DFT results

[r2SCAN+rVV10] 5-atom rhodium nucleus on the clean α-MoO3(010) surface, lowest-energy structure found, unreacted with the surface (remark: this method missed its lab check; an atom lies within the surface; includes a change of depth between the clusters): binding energy relative to separate adsorbed clusters of 3 and 2 atoms (positive if bound) = 0.74 eV